* zinc-blende GaAs in F-43m, Zn on Ga's site next to a vacancy of As, charge -1, spin 1/2, about Cs symmetry, nucleus: As with 4 Ga at 2.44 to 2.52 Å, 5.96 Å from the atom with the most spin, mean of 2 alike: HSE06 hybrid DFT (remark: this charge is never the stable one; the isotropic part lacks core polarization; in a test radical the isotropic part was over 25% off the all-electron value) principal HFCC A(⁷⁵As), smallest in magnitude 108 MHz, ⁷⁵As principal hyperfine coupling constant of intermediate magnitude 110 MHz, principal HFCC A(⁷⁵As), greatest in magnitude 132 MHz
* tetragonal GeO₂, defect pair of a substitutional As impurity at the Ge site and a Ge-site vacancy (As_Ge–V_Ge), charge -2, spin 1/2, about C1 symmetry, nucleus: As with 6 O at 1.71 to 1.93 Å, part of the defect, 4.41 Å from the atom with the most spin: HSE06 hybrid DFT (remark: the isotropic part lacks core polarization; in a test radical the isotropic part was over 25% off the all-electron value) principal HFCC A(⁷⁵As), smallest in magnitude -0.20 MHz, ⁷⁵As principal hyperfine coupling constant of intermediate magnitude -0.58 MHz, principal HFCC A(⁷⁵As), greatest in magnitude -0.63 MHz
* wurtzite GaN in P63mc, As on N's site next to Ca on Ga's site, charge +2, spin 1/2, about C1 symmetry, nucleus: As with 1 N at 1.88 Å and 2 Ga at 2.36 to 2.38 Å, part of the defect and with the most spin: HSE06 hybrid DFT (remark: the isotropic part lacks core polarization; in a test radical the isotropic part was over 25% off the all-electron value) principal HFCC A(⁷⁵As), smallest in magnitude -79.5 MHz, ⁷⁵As principal hyperfine coupling constant of intermediate magnitude -83.3 MHz, principal HFCC A(⁷⁵As), greatest in magnitude 459 MHz